Computed values

Task: estimate the r2SCAN+U+rVV10 shifted to the HSE06 gap result for ordered Cs0.5K0.5CoBr4 (space group #2).
Answer: index of refraction at 54° to the a-axis for a wavelength of 589 nm 2.29, index of refraction at 40° to the a-axis for a wavelength of 589 nm 2.44 and n (λ = 589 nm, E at 37° to c) 2.45